Computed values

With SevenNet-l3i5 (machine-learned potential), we obtain for Pt2Cu3Al3 (P-62m) a minimum optical phonon frequency ω_min at the Γ point (imaginary modes negative) of 53.35 cm-1.
With SevenNet-0+D3(BJ) (machine-learned potential), we obtain for B5P3Sb2 (R3m) (ε_biax = +1% in the (0001) plane) a minimum optical phonon frequency ω_min at the Γ point (imaginary modes negative) of 62.92 cm-1.
With DFT (PBEsol), we obtain for ordered Ga2Sb0.5As0.5Bi (I-4) a minimum optical phonon frequency ω_min at the Γ point (imaginary modes negative) of 39.82 cm-1.
With HSE06 hybrid DFT, we obtain for ordered Zr0.5Ti1.5N (Imma) (pressure: 8 GPa) a minimum optical phonon frequency ω_min at the Γ point (imaginary modes negative) of 58.60 cm-1.
With EAM (force field), we obtain for Ni5Ag (P4/mmm) a minimum optical phonon frequency ω_min at the Γ point (imaginary modes negative) of 70.92 cm-1.
With r2SCAN meta-GGA, we obtain for VPd2Al (Fm-3m) (in the VNi2Al lattice) a minimum optical phonon frequency ω_min at the Γ point (imaginary modes negative) of 194.9 cm-1.
Calculations on InGa3PSb3 (P3m1) (-2% uniaxial strain along [1-100]) with DFT (PBEsol) yield a minimum optical phonon frequency ω_min at the Γ point (imaginary modes negative) of 28.76 cm-1.
With r²SCAN+D3(BJ), we obtain for ordered In0.5Ga0.5SeI (Cm) (ε_biax = -0.75% in the (010) plane) a minimum optical phonon frequency ω_min at the Γ point (imaginary modes negative) of 29.36 cm-1.